First-principles data

With r2SCAN+rVV10, we obtain for amorphous C63Si32H5 at 2.462 g/cm³ (remark: a learned potential made the glass; this method failed its lab check; its conductivities tend to be low) a Allen-Feldman thermal conductivity (100 K) of 0.430 W/(m K), a Allen-Feldman thermal conductivity (150 K) of 0.673 W/(m K), a Allen-Feldman thermal conductivity (200 K) of 0.849 W/(m K), a Allen-Feldman thermal conductivity (250 K) of 0.972 W/(m K), a Allen-Feldman thermal conductivity (400 K) of 1.17 W/(m K) and a Allen-Feldman thermal conductivity (500 K) of 1.23 W/(m K).
With r2SCAN+rVV10, we obtain for amorphous Ge-Se-Te-S (28 at.% Se, 21 at.% Te and 19 at.% S, balance Ge) (remark: a learned potential made the glass; this method failed its lab check; its conductivities tend to be low) a Allen-Feldman thermal conductivity (100 K) of 0.125 W/(m K), a Allen-Feldman thermal conductivity (150 K) of 0.133 W/(m K), a Allen-Feldman thermal conductivity (200 K) of 0.137 W/(m K), a Allen-Feldman thermal conductivity (250 K) of 0.138 W/(m K), a Allen-Feldman thermal conductivity (400 K) of 0.141 W/(m K) and a Allen-Feldman thermal conductivity (500 K) of 0.141 W/(m K).
Calculations on amorphous magnesium zinc gallium hafnium oxide (Mg0.29Zn0.29Ga0.23Hf0.19O1.305) with r2SCAN+rVV10 (remark: a learned potential made the glass; this method failed its lab check; its conductivities tend to be low) yield a Allen-Feldman thermal conductivity (600 K) of 0.931 W/(m K).
Calculations on amorphous Al25.4Si16.9O28.8N28.8 with r2SCAN+rVV10 (remark: a learned potential made the glass; this method failed its lab check; its conductivities tend to be low) yield a Allen-Feldman thermal conductivity (600 K) of 1.71 W/(m K).
Calculations on amorphous Ta56W25Ge19 oxide with r2SCAN+rVV10 (remark: a learned potential made the glass; this method failed its lab check; its conductivities tend to be low) yield a Allen-Feldman thermal conductivity (100 K) of 0.314 W/(m K), a Allen-Feldman thermal conductivity (150 K) of 0.413 W/(m K), a Allen-Feldman thermal conductivity (200 K) of 0.482 W/(m K), a Allen-Feldman thermal conductivity (250 K) of 0.533 W/(m K), a Allen-Feldman thermal conductivity (400 K) of 0.626 W/(m K) and a Allen-Feldman thermal conductivity (500 K) of 0.658 W/(m K).
With r2SCAN+rVV10, we obtain for amorphous silicon magnesium aluminum oxide (Si0.61Mg0.28Al0.11O1.665) (remark: a learned potential made the glass; this method failed its lab check; its conductivities tend to be low) a Allen-Feldman thermal conductivity (100 K) of 0.472 W/(m K), a Allen-Feldman thermal conductivity (150 K) of 0.676 W/(m K), a Allen-Feldman thermal conductivity (200 K) of 0.818 W/(m K), a Allen-Feldman thermal conductivity (250 K) of 0.918 W/(m K), a Allen-Feldman thermal conductivity (400 K) of 1.09 W/(m K) and a Allen-Feldman thermal conductivity (500 K) of 1.15 W/(m K).
Calculations on amorphous Ge-Se-Te (30 at.% Se and 23 at.% Te, balance Ge) with r2SCAN+rVV10 (remark: a learned potential made the glass; this method failed its lab check; its conductivities tend to be low) yield a Allen-Feldman thermal conductivity (600 K) of 0.182 W/(m K).
With r2SCAN+rVV10, we obtain for amorphous C67H33 at 2.518 g/cm³ (remark: a learned potential made the glass; the glass is under strong stress; this method failed its lab check; its conductivities tend to be low) a Allen-Feldman thermal conductivity (600 K) of 2.51 W/(m K).
Calculations on amorphous zirconium silicon strontium oxide (Zr0.6Si0.27Sr0.13O1.87) with r2SCAN+rVV10 (remark: a learned potential made the glass; this method failed its lab check; its conductivities tend to be low) yield a Allen-Feldman thermal conductivity (600 K) of 0.952 W/(m K).
Calculations on amorphous (Ti0.35Te0.65)O2 with r2SCAN+rVV10 (remark: a learned potential made the glass; this method failed its lab check; its conductivities tend to be low) yield a Allen-Feldman thermal conductivity (100 K) of 0.343 W/(m K), a Allen-Feldman thermal conductivity (150 K) of 0.459 W/(m K), a Allen-Feldman thermal conductivity (200 K) of 0.542 W/(m K), a Allen-Feldman thermal conductivity (250 K) of 0.603 W/(m K), a Allen-Feldman thermal conductivity (400 K) of 0.703 W/(m K) and a Allen-Feldman thermal conductivity (500 K) of 0.735 W/(m K).
Calculations on amorphous Sb-Te-Se (23 at.% Te and 18 at.% Se, balance Sb) with r2SCAN+rVV10 (remark: a learned potential made the glass; this method failed its lab check; its conductivities tend to be low) yield a Allen-Feldman thermal conductivity (600 K) of 0.165 W/(m K).
With r2SCAN+rVV10, we obtain for amorphous Sn56Si30Al14 oxide (remark: a learned potential made the glass; this method failed its lab check; its conductivities tend to be low) a Allen-Feldman thermal conductivity (100 K) of 0.362 W/(m K), a Allen-Feldman thermal conductivity (150 K) of 0.486 W/(m K), a Allen-Feldman thermal conductivity (200 K) of 0.573 W/(m K), a Allen-Feldman thermal conductivity (250 K) of 0.635 W/(m K), a Allen-Feldman thermal conductivity (400 K) of 0.736 W/(m K) and a Allen-Feldman thermal conductivity (500 K) of 0.769 W/(m K).
With r2SCAN+rVV10, we obtain for amorphous tin hafnium silicon tungsten oxide (Sn0.54Hf0.26Si0.12W0.08O2.08) (remark: a learned potential made the glass; this method failed its lab check; its conductivities tend to be low) a Allen-Feldman thermal conductivity (600 K) of 0.781 W/(m K).
With r2SCAN+rVV10, we obtain for amorphous silicon boron aluminum oxide (Si0.51B0.36Al0.13O1.755) (remark: a learned potential made the glass; the cells have voids; this method failed its lab check; its conductivities tend to be low) a Allen-Feldman thermal conductivity (100 K) of 0.409 W/(m K), a Allen-Feldman thermal conductivity (150 K) of 0.566 W/(m K), a Allen-Feldman thermal conductivity (200 K) of 0.679 W/(m K), a Allen-Feldman thermal conductivity (250 K) of 0.763 W/(m K), a Allen-Feldman thermal conductivity (400 K) of 0.917 W/(m K) and a Allen-Feldman thermal conductivity (500 K) of 0.976 W/(m K).
Calculations on amorphous (Zr0.36Si0.35Hf0.23Ti0.06)O2 with r2SCAN+rVV10 (remark: a learned potential made the glass; this method failed its lab check; its conductivities tend to be low) yield a Allen-Feldman thermal conductivity (600 K) of 0.905 W/(m K).
With r2SCAN+rVV10, we obtain for amorphous Ge46Si17Se27Te10 (remark: a learned potential made the glass; this method failed its lab check; its conductivities tend to be low) a Allen-Feldman thermal conductivity (100 K) of 0.183 W/(m K), a Allen-Feldman thermal conductivity (150 K) of 0.198 W/(m K), a Allen-Feldman thermal conductivity (200 K) of 0.205 W/(m K), a Allen-Feldman thermal conductivity (250 K) of 0.209 W/(m K), a Allen-Feldman thermal conductivity (400 K) of 0.213 W/(m K) and a Allen-Feldman thermal conductivity (500 K) of 0.213 W/(m K).